Computed values

Calculations on monoclinic ordered Cs0.75Rb1.25Te (space group Pm, monoclinic) with HSE06 yield an enthalpy of formation of -1.10 eV/atom.
With PBEsol, we obtain for Sc4YAl3N8 (space group R3m) an enthalpy of formation of -1.66 eV/atom.
Calculations on Ni2Sn (space group Fd-3m) with optB88-vdW yield an enthalpy of formation of 0.00 eV/atom.
With r²SCAN, we obtain for Ta2TiC3 (space group P4/nmm) an enthalpy of formation of -0.88 eV/atom.
With PET-OMat-S (machine-learned potential), we obtain for TaRu5Si4 (space group P4/mmm) an enthalpy of formation of -0.58 eV/atom.
With vdW-DF-C09, we obtain for tetragonal MgPt5As (space group P4/mmm, tetragonal) an enthalpy of formation of -0.40 eV/atom.
Calculations on BSe (space group Fm-3m) with rev-vdW-DF2 yield an enthalpy of formation of 0.88 eV/atom.
Calculations on SnPbCdO2Cl2 (space group Cm) with LDA yield an enthalpy of formation of -1.40 eV/atom.